DFT results

a perfect crystal of fcc Cu (pulled normal to (55-1) at 0 K with the lateral lattice held and no shear, in its smallest cell, which allows no slip, tension positive) was studied in PBEsol, where its normal traction at 33.75% strain equals 23.0 GPa, its normal traction at 34.5% strain equals 22.9 GPa, its normal traction at 36% strain equals 22.9 GPa, its normal traction at 39% strain equals 22.8 GPa and its normal traction at 42% strain equals 22.5 GPa.

Within RPBE, interstitial N at the Σ5 (310)[001] symmetric tilt grain boundary in bcc Mo (one N atom per 0.31 nm² of boundary, pulled along its normal at 0 K with the lateral lattice held, 52-site bicrystal 5.2 Å across at its narrowest with boundaries 13 Å apart, strain counted from the clean bicrystal's length, tension positive) (remark: a rearranged structure's, as it has already given way in part) is found to have a normal traction at 9% strain of 19.7 GPa, a normal traction at 12% strain of 24.0 GPa and a normal traction at 12.75% strain of 24.2 GPa.